First-principles data

LDA run on ordered W0.5Mo0.5Te2 (space group No. 31), 2D sheet, N = 2 layers (remark: doubtful: it includes the strain energy of another functional's geometry) finished: cleaving energy = 0.16 J/m^2
PBE+D3(BJ) run on CuSnO2 (space group No. 99), 2D sheet, N = 2 layers finished: cleaving energy = 0.39 J/m^2